Calculated properties

Compound & Space group & Theory & Remark & Electronic DOS in a window of about ±0.2 eV centered on the Fermi energy [states/eV per atom] \\
\hline
AuInBi & P4/nmm & DFT-PBEsol & doubtful & 0.400 \\